PET-OMat-S (machine-learned potential) run on Hf₆WGa₂ (space group P-62m, No. 189) finished: ΔEf = -0.19 eV atom⁻¹